Task: estimate the LAK result for Os2Fe4GaSn in Amm2 ((010)-plane biaxial strain: +1.2%).
Answer: total magnetic moment per atom 1.6 μ_B/atom

Q: What does r2SCAN+D3(BJ) give for Ta2HfS2Se4 in P3m1 (P = 2 GPa)?
A: The length of lattice vector a is 3.443 angstrom, the lattice constant c is 19.02 angstrom, the volumetric mass density is 7.826 g/cm3, the average nearest-neighbor distance ⟨d_NN⟩ is 2.568 angstrom, the shortest Hf nearest-neighbour distance is 2.527 angstrom and the maximum first-shell Hf–neighbour separation r_max is 2.530 angstrom.

Q: What does HSE06 give for Sr2MgGa3 in Cm?
A: The calculated energy gap is 0.0 eV.

Experiment gives unstrained RuO2 (tetragonal, P42/mnm) a = 4.51, c = 3.11 Å and a density of 6970 kg/m³ (298 K).
Task: estimate the r2SCAN result for RuO2 (ruthenia) in P4_2/mnm ((001)-plane biaxial strain: -1%).
Answer: length of lattice vector a 4.439 angstrom, lattice constant c 3.135 angstrom, volumetric mass density 7.155 g/cm3, average nearest-neighbor distance ⟨d_NN⟩ 1.923 angstrom, shortest O nearest-neighbour distance 1.923 angstrom and maximum first-shell O–neighbour separation r_max 1.984 angstrom

Q: What does LAK give for PtNiSi2 in Pm ((001)-plane biaxial strain: +0.8%)?
A: The DOS within ~0.4 eV of E_F is 0.265 states/eV per atom.

Task: estimate the OFR2 result for CS2 in R-3m.
Answer: calculated energy gap 3.3 eV

Task: estimate the BEEF-vdW result for SrZrN2 in R-3m.
Answer: volume per atom 15 Å3/atom

Task: estimate the PBEsol result for ZnCoC4N4Se4 in I-4.
Answer: harmonic average of the effective mass of holes over crystal directions 1.532 mₑ and maximum local spin moment 2.254 μB

Task: estimate the PBEsol result for TiMnPdCd in Pmmm ((010) biaxial strain, ε_∥ = +1.5%, ε_⊥ = 0) (remark: doubtful).
Answer: DOS within ~0.2 eV of E_F 0.861 states/eV per atom, mean carrier speed at the Fermi energy 2.709 10⁵ m/s, spin polarization ratio near the Fermi energy -45.47 %, maximum local spin moment 2.631 μB, strain energy per atom 4.769 meV per atom and average in-plane stress (tensile positive) 3.541 GPa

Task: estimate the TM result for PbGe5 in P21/m.
Answer: calculated energy gap 0.0 eV

Task: estimate the HSE06 result for MnRh5Au2 in I4/mmm (remark: not the ground state; doubtful: it includes the strain energy of another functional's geometry).
Answer: formation energy per atom 0.0 eV/atom

Task: estimate the rSCAN result for thortveitite (scandium pyrosilicate) in C2/m (P = 10 GPa).
Answer: calculated energy gap 5.2 eV

Q: What does LDA give for FeNbF6 in Fm-3m (without spin polarization)?
A: The DOS within ~0.4 eV of E_F is 1.288 states/eV per atom and the E − E_FM (reference started ferromagnetic) is 1214 meV per Fe atom.

Q: What does TM give for Cd3PbS3Se in P4/mmm (constrained to the Cd3HgS3Se lattice)?
A: The reflectance R at λ = 589 nm is 37.28 %, the index of refraction at 589 nm is 3.952, the index of refraction at 193 nm is 1.402 and the k at 193 nm is 1.891.

Q: What does PET-OMAD-S (machine-learned potential) give for La4ZnAg2Ga in R3m (R3m order with 25% unlike pairs)?
A: The formation energy per atom is -0.4 eV/atom.

Task: estimate the MS-B86bl result for TiPtGa in P6_3/mmc.
Answer: formation energy per atom -0.9 eV/atom

Task: estimate the LDA+U result for ScCr2AlO6 in R3.
Answer: Hill shear modulus 114.2 GPa, Hill-averaged Young's modulus 295.0 GPa, single-crystal elastic constant C11 391.6 GPa, single-crystal elastic constant C12 181.1 GPa, single-crystal elastic constant C13 162.8 GPa and single-crystal elastic constant C33 340.5 GPa

Q: What does r2SCAN give for Rb2GeClBr5 in I4mm (+0.8% biaxial strain in the (001) plane)?
A: The strain energy per atom is 0.192 meV per atom and the average in-plane stress (tensile positive) is 0.151 GPa.

Q: What does r2SCAN give for Cu4Cl2IBr in I-4?
A: The harmonic average of the effective mass of holes over crystal directions is 0.777 mₑ.

Task: estimate the PBEsol+DMFT result for Ni3Au in I4/mmm.
Answer: largest long-lived d-shell local moment in the paramagnetic state 0.389 μB, largest instantaneous d-shell magnetic moment 1.026 μB and effective mass enhancement 2.596

Task: estimate the PET-OMat-S (machine-learned potential) result for MnTiF6 (manganese fluorotitanate) in Fm-3m.
Answer: wavenumber of the lowest-lying optical phonon at the Brillouin zone centre (negative if imaginary) -113.3 cm^-1

Task: estimate the PBEsol result for GaBN2 in P-4m2 (uniaxial strain ∥ [110]: -1%) (remark: doubtful: the result may have an error that comes from the set-up or the analysis).
Answer: harmonic average of the effective mass of holes over crystal directions 0.584 mₑ

Q: What does PBEsol give for Cr2NiAu in P4/mmm (uniaxial strain ∥ [110]: +2.4%)?
A: The total magnetic moment per atom is 0.0 μ_B/atom.

In experiments on WGe2 (I4/mmm), the density is 12.1 g/cm³ (MoSi2 type, X-ray density, Ge-rich limit of homogeneity range, X-ray powder diffraction) and a = 3.337, c = 8.276 Å (MoSi2 type, W-rich limit of homogeneity range, quenched from 77 kbar synthesis, X-ray powder diffraction).
Q: What does r2SCAN give for WGe2 (tungsten digermanide) in I4/mmm?
A: The volumetric mass density is 12.09 g/cm3, the average nearest-neighbor distance ⟨d_NN⟩ is 2.672 angstrom, the length of lattice vector a is 3.323 angstrom, the lattice constant c is 8.184 angstrom and the shortest interatomic distance involving W is 2.700 angstrom.

Task: estimate the r2SCAN result for Hf4ZnGaN2 in P-6m2 (uniaxial strain ∥ [11-20]: +3%).
Answer: length of lattice vector a 3.223 angstrom, lattice constant c 13.62 angstrom, volumetric mass density 11.69 g/cm3, average nearest-neighbor distance ⟨d_NN⟩ 2.378 angstrom, shortest N nearest-neighbour distance 2.208 angstrom and maximum first-shell N–neighbour separation r_max 2.263 angstrom

Task: estimate the HSE06 result for Mg5ZnSe3Te3 in P3m1 ((11-20)-plane biaxial strain: +0.75%).
Answer: calculated energy gap 2.4 eV

Task: estimate the HSE06 result for In4GaAs3Sb2 in Imm2 (+2.25% biaxial strain in the (010) plane).
Answer: calculated energy gap 0.0 eV

Task: estimate the MEAM (force field) result for VNi in P4/mmm.
Answer: single-crystal elastic constant C11 291.5 GPa, single-crystal elastic constant C12 120.7 GPa, single-crystal elastic constant C13 151.2 GPa, single-crystal elastic constant C33 439.4 GPa and single-crystal elastic constant C44 113.7 GPa

Task: estimate the MS-PBEl result for C7H10O5 in P2_1 (P = 3 GPa) (remark: doubtful).
Answer: harmonic average of the effective mass of holes over crystal directions 6.797 mₑ

Q: What does PET-OMat-S+D3(BJ) (machine-learned potential) give for C5H5NS3 in P-1?
A: The volume per atom is 13 Å3/atom.

Q: What does HISS give for Ca3ZnO in Pm-3m?
A: The K_0 is 50 GPa.

Q: What does PET-MAD-S 1.6+D3(BJ) (machine-learned potential) give for Mg4ZnHgAs4 in P3m1 (uniaxial strain ∥ [0001]: -4.5%)?
A: The strain energy per atom is 12.81 meV per atom and the uniaxial stress σ (positive in tension) is -4.464 GPa.